{"compound": "near-interface La_Si in an a-La₂O₃/a-SiO₂ stack", "system": "6.1 Å into the amorphous SiO2 from interface 1, at a site bonded to 4 O, Fermi level at the VBM of amorphous La2O3, against double hcp La and Si", "method": "DFT-r2SCAN", "remark": "one site in one model; not checked against measurements", "formation energy (charge -1) [eV]": 1.69}